First-principles data

Al<sub>0.1875</sub>Ga<sub>0.8125</sub>N/In<sub>0.1875</sub>Al<sub>0.4375</sub>Ga<sub>0.375</sub>N heterojunction on Al<sub>0.1875</sub>Ga<sub>0.8125</sub>N(0001) | HSE06 + SOC | ΔE<sub>c</sub> (second layer relative to the first layer) -0.243 eV | theoretical bandgap of the first layer 3.60 eV | theoretical bandgap of the second layer 3.28 eV